Simulation summary

Calculations on the gas-phase dissociative ionization e⁻ + SiCl3(dmp) → SiCl2(dmp) + Cl⁺ + 2 e⁻ (dmp: 3-dimethylaminopropyl) with r2SCAN-D4//ωB97X-D3(BJ) (remark: not checked against measurements) yield a minimum energy thermochemically required for the reaction at 0 K of 17.38 eV.
Calculations on the gas-phase dissociative electron attachment e⁻ + SeMe → Se + CH3⁻ with ωB97M-V//ωB97X-D3(BJ) (remark: not checked against measurements) yield a minimum energy thermochemically required for the reaction at 0 K of 2.64 eV.
With ωB97M-V//ωB97X-D3(BJ), we obtain for the gas-phase dissociative electron attachment e⁻ + B(NCO)3 → B(NCO)2 + NCO⁻ (remark: not checked against measurements) a minimum energy thermochemically required for the reaction at 0 K of 2.22 eV.
With ωB97M-V//ωB97X-D3(BJ), we obtain for the gas-phase dissociative ionization e⁻ + MoCp2Br2 → MoCp2Br⁺ + Br + 2 e⁻ (remark: not checked against measurements; a ground state's spin is unsure) a minimum energy thermochemically required for the reaction at 0 K of 8.59 eV.
With CCSD(T)//ωB97X-D3(BJ), we obtain for the gas-phase dissociative electron attachment e⁻ + GeCl(OH) → Ge(OH) + Cl⁻ (remark: not checked against measurements) a minimum energy thermochemically required for the reaction at 0 K of 0.73 eV.
Calculations on the gas-phase dissociative ionization e⁻ + GeCl(OMe) → GeCl⁺ + OCH3 + 2 e⁻ with B2GP-PLYP-D3(BJ)//ωB97X-D3(BJ) (remark: not checked against measurements) yield a minimum energy thermochemically required for the reaction at 0 K of 11.32 eV.
With PBE0-D3(BJ)//ωB97X-D3(BJ), we obtain for the gas-phase dissociative electron attachment e⁻ + HfCl3(NMe2) → HfCl3 + NMe2⁻ (remark: not checked against measurements) a minimum energy thermochemically required for the reaction at 0 K of 3.70 eV.
Calculations on the gas-phase dissociative ionization e⁻ + HfCl3(O2CH) → HfCl3⁺ + O2CH + 2 e⁻ with PBE0-D3(BJ)//ωB97X-D3(BJ) (remark: not checked against measurements) yield a minimum energy thermochemically required for the reaction at 0 K of 13.16 eV.